Simulation summary

Calculations on CsRbGa2As2O7 [Imm2] with DFT (r2SCAN) yield a formation energy of -1.8 eV per atom. With r2SCAN+rVV10, we obtain for K2PbInBr5 [Cmc2_1] an electrons per atom (filled shells, K 3p) of 6.0, a band centre from the valence band top (filled shells, K 3p) of -12.98 eV, an electrons per atom (filled shells, Pb 6s) of 2.0, a band centre from the valence band top (filled shells, Pb 6s) of -7.18 eV, an electrons per atom (filled shells, Pb 6p) of 1.4 and an electrons per atom (filled shells, In 5s) of 1.9. Calculations on Sc13Al2 [P-1] with DFT (r2SCAN) yield a mean Bader basin volume (Sc) of 20.7 Å³ and a mean Bader basin volume (Al) of 39.3 Å³. Calculations on La3NiPd2Sn3 [P-62m] with DFT (r2SCAN) yield an electrons per atom (filled shells, Pd 4d) of 9.2, a band centre from the Fermi level (filled shells, Pd 4d) of -3.55 eV, an electrons per atom (filled shells, Sn 5s) of 1.4, a band centre from the Fermi level (filled shells, Sn 5s) of -7.62 eV, an electrons per atom (filled shells, Sn 5p) of 2.8 and a band centre from the Fermi level (filled shells, Sn 5p) of -2.71 eV.